Simulation summary

compound & space group & theory & result \\
\hline
TaTl3S4 & No. 217 & r²SCAN & ΔHf -0.82 eV atom⁻¹ \\
GaTi2N MAX phase & - & vdW-DF-cx & average volume per atom 12.7 Å³/atom \\